Computed values

(TiO$_{2}$)$_{0.62}$(PbO)$_{0.38}$ glass by DFT-r2SCAN (remark: a learned potential made the glass) → dielectric constant κ (static) 28.3
(SiO$_{2}$)$_{0.765}$(Na$_{2}$O)$_{0.179}$(B$_{2}$O$_{3}$)$_{0.056}$ glass by DFT-r2SCAN (remark: a learned potential made the glass) → dielectric constant κ (static) 5.17
Si$_{0.57}$Al$_{0.27}$Y$_{0.16}$O$_{0.63}$N$_{0.77}$ glass by DFT-r2SCAN (remark: a learned potential made the glass) → dielectric constant κ (static) 10.4
(B$_{2}$O$_{3}$)$_{0.512}$(ZnO)$_{0.425}$(Al$_{2}$O$_{3}$)$_{0.063}$ glass by DFT-r2SCAN (remark: a learned potential made the glass) → dielectric constant κ (static) 6.58
(SiO$_{2}$)$_{0.625}$(La$_{2}$O$_{3}$)$_{0.25}$(ZrO$_{2}$)$_{0.125}$ glass by DFT-r2SCAN (remark: a learned potential made the glass) → dielectric constant κ (static) 13.5
(HfO$_{2}$)$_{0.571}$(Nb$_{2}$O$_{5}$)$_{0.238}$(La$_{2}$O$_{3}$)$_{0.122}$(SiO$_{2}$)$_{0.068}$ glass by DFT-r2SCAN (remark: a learned potential made the glass) → dielectric constant κ (static) 19.9
amorphous Si69Al31 oxynitride with 50% N by DFT-r2SCAN (remark: a learned potential made the glass) → dielectric constant κ (static) 7.71
Si$_{0.65}$Ba$_{0.35}$O$_{0.66}$N$_{0.66}$ glass by DFT-r2SCAN (remark: a learned potential made the glass) → dielectric constant κ (static) 11.3